Computed values

Sn3Ta5O15 (Cm) | DFT-r2SCAN | crystal density 7.76 g/cm³ | formation energy with respect to competing phases 105 meV/atom | cohesive energy 6.59 eV per atom | density of states at the Fermi level 0.14 per eV per atom
Sn3Ta2S4 (R-3m) | vdW-DF3-opt2 | ΔE_f -0.82 eV per atom
NaTaB3 (R-3m) | RPA on RPBE's orbitals, for r2SCAN+rVV10's lowest face | γ_RPA 0.53 J/m²
VMo (Pm-3m) | DFT-PBEsol | incompressibility 246 GPa
LaSn (Pnma) | DFT-r2SCAN | incompressibility 60 GPa
Sc2V3O8 (P-1) | r2SCAN+U | magnetic moment per atom 0.00 Bohr magnetons per atom
CoCuAl2 (Fm-3m), H(i) | DFT-r2SCAN (remark: in a cell of 24 atoms) | binding energy of a single interstitial H atom -0.80 eV | V(host + one H atom) − V(host) 2.5 Å^3
Na2Y5Bi4Se2 (R-3m) | r2SCAN+rVV10 | crystal density 6.08 g/cm³ | formation energy with respect to competing phases 51 meV/atom | cohesive energy 4.31 eV per atom | density of states at the Fermi level 0.14 per eV per atom
Co2Pd3 (I4/mmm) | DFT-r2SCAN | incompressibility 183 GPa
LiCuZnTe2 (R3m), H(i) | the study of a defect (r2SCAN, against HSE06's band edges, with one trapped carrier's self-interaction removed) | energy of formation of the defect with the Fermi energy at the gap centre, in the growth limit that favours it 1.88 eV
(131)-oriented LaNiGe2 surface (Cmcm) | DFT-r2SCAN | r²SCAN adsorption energy E_ads of molecularly adsorbed CH4 -0.23 eV
Ca2Lu2O5 (R-3m) | DFT-HSE06 | calculated E_g 4.85 eV
(10-11)-oriented BeSi2B2 surface (P63mc) | DFT-r2SCAN (remark: may be polar) | E_surf 2.21 J/m²
InAl2Sb3 (C222), (032) surface | r2SCAN+rVV10 | E_surf 0.68 J/m²
NiPS (P213), (100) surface | the study of adsorption in HSE06 (starting from r2SCAN's structures) | hybrid-DFT (HSE06) adsorption energy for *Cl -0.57 eV | HSE06 adsorption energy of OH -0.54 eV | HSE06 adsorption energy of Cl relative to that of OH -0.03 eV
Bi12PdTa2WO28 (P1) | DFT-HSE06 | calculated E_g 1.97 eV
Sr7Cu16ZnO24 (P1) | DFT-r2SCAN | ΔE_f -1.45 eV per atom
(311)-oriented Ta3MoNi2N surface (Fd-3m), no spin | DFT-r2SCAN | E_surf 3.09 J/m²
Na3InGa2O6 (C2/m) | r2SCAN+rVV10 | average volume per atom 10.8 Å³/atom
Zn2NCl (Pna21) | DFT-r2SCAN | E_ST(h⁺) 0.52 eV | hole polaron level above the VBM 1.15 eV
Ta14Nb4W6GeS3 (P4mm) | DFT-PBEsol | ΔE_f -0.30 eV per atom
PrO (Fm-3m), (100) surface | DFT-r2SCAN | r²SCAN adsorption energy E_ads of molecularly adsorbed NH3 -0.77 eV
La6MgO4(PO4)4 (P-1) | DFT-HSE06 | ε_∞ 3.25 | wavenumber of the lowest optical phonon at the Γ point 57 cm^-1 | highest phonon frequency at Γ with the non-analytical term correction 1171 cm^-1
BiMg2FeO6 (R3) | DFT-HSE06 | magnetic moment per atom 0.00 Bohr magnetons per atom